Calculated properties

Formula, Space group, System, Functional, Remark, Bulk resistivity at room temperature [μΩ-cm]
LiAg2Si, Fm-3m, on the lattice of LiCu2Si, DFT-PBEsol, -, 3.1
TaZrC2, "Pmmn, orthorhombic", -, DFT-r2SCAN, -, 21.2
NbIrCu4, "F-43m, cubic", -, DFT-PBEsol, doubtful, 27.1
Ti3AuAl2, "P4/mmm, tetragonal", on the lattice of Ti3CuAl2, DFT-PBEsol, -, 23.2
Ta3C2, "R-3m, rhombohedral", -, DFT-r2SCAN, -, 14.2
MoVW2, "F-43m, cubic", -, DFT-r2SCAN, -, 4.4
Mo3TiC2Ge2, "P3m1, trigonal", -, DFT-PBEsol, -, 32.3
Ti4AuIn3, "P4/mmm, tetragonal", -, DFT-PBEsol, -, 27.1
MgLaCuAu, "R3m, rhombohedral", on the lattice of MgLaPtAu, DFT-PBEsol, -, 24.2
Hf2Zr2O, "P4/mmm, tetragonal", -, DFT-PBEsol, -, 18.4
CdAgCu, "I4mm, tetragonal", -, DFT-PBEsol, -, 4.6
ordered PdIn0.5Al0.5, "P63/mmc, hexagonal", -, DFT-r2SCAN, -, 7.3
CoSnSi, P21/m, -, DFT-PBEsol, -, 25.1
PtPdNi2Si2, "P4mm, tetragonal", "+1.6% uniaxial strain along [001], other dimensions held", DFT-PBEsol, -, 13.2
ordered TiTa0.5Nb1.5, "P3m1, trigonal", on the lattice of Ti2TaW3, DFT-r2SCAN, -, 49.4
Y3Ru2Pt, "P4/mmm, tetragonal", on the lattice of Y3Ru2Ni, DFT-r2SCAN, -, 6.7